Calculations on KLaTe2 (No. 164) (element: K) with r2SCAN+rVV10, harmonic yield a frequency of the lowest optical phonon at the zone's centre by r2SCAN with dispersion forces (negative if imaginary) of 78 cm⁻¹, a highest phonon at Γ without the LO shift by r2SCAN of 158 cm⁻¹, a lowest phonon among the waves that double the cell (negative if imaginary) by r2SCAN of 25 cm⁻¹, a most imaginary phonon (negative, or 0 if there is none) by r2SCAN of 0 cm⁻¹, a top of the phonon spectrum by r2SCAN of 167 cm⁻¹ and a mean phonon frequency by r2SCAN of 94 cm⁻¹.